| formula | system | theory | remark | +1/0 CTL referenced to the 4H-SiC VBM [eV] |
|---|---|---|---|---|
| Al-substituted Si dangling bond back-bonded to two C and one N near the interface between nitrided SiO<sub>2</sub> and 4H-SiC(11-20) | 0.7 Å into the 4H-SiC from interface 2 | HISS | one site in one model; one charge is only metastable; the same calculation in HSE06 missed its lab check | -1.32 |